Formula & Space group & System & Functional & Remark & Result \\
\hline
RuSi & Pm-3m & free-standing 0.56 nm diameter [111] nanowire, 10 atoms per repeat, as Ru5Si5, 300 K, current along the wire & PBEsol on rescaled r²SCAN geometries & not checked against measurements; very sensitive to the Fermi level & ballistic conductance G with a rigid -0.2 eV shift of the Fermi level 1.19 G₀; ballistic conductance G with a rigid -0.1 eV shift of the Fermi level 1.29 G₀; ballistic conductance G with a rigid +0.1 eV shift of the Fermi level 2.78 G₀; ballistic conductance G with a rigid +0.2 eV shift of the Fermi level 3.00 G₀ \\
GaP (gallium phosphide) & F$\bar{4}$3m, #216 & stretched along [110], otherwise unconstrained & DFT (r2SCAN) & - & tensile stress (true) at 30% extension 17.4 GPa; tensile stress (true) at 32.5% extension 17.1 GPa \\